DFT results

At the HSE level, a doubly H-occupied O vacancy in amorphous indium gallium zinc oxide (In:Ga:Zn = 1:1:2) (mean over sites, Fermi level at the conduction band minimum, against ½O2 and ½H2) (remark: a learned potential made the glass; not checked against measurements) shows a defect formation energy E^f[X^q] for q = +2 of 2.82 eV and a defect formation energy E^f[X^q] for q = 0 of 3.54 eV.
According to ωB97X-D3(BJ), gaseous HfMe4 (name: tetramethylhafnium) has a center-to-ligand Hf-C separation of 2.217 Å, a smallest ∠(C–Hf–C) of 109 deg and a largest C–Hf–C bond angle of 110 deg.